Q: What does r²SCAN, with a whole hole give for tetragonal tin(IV) fluoride (space group I4/mmm) (element: F, hole: whole)?
A: The first inflection point of the F K-edge with a full core hole is 683.8 eV, the energy of the first absorption maximum at the fluorine K edge in the full-core-hole (FCH) approximation is 684.3 eV, the F K-edge XANES first-peak cross section (full core hole) is 0.244 Mb and the energy of the strongest F K-edge peak (full core hole) is 691.9 eV.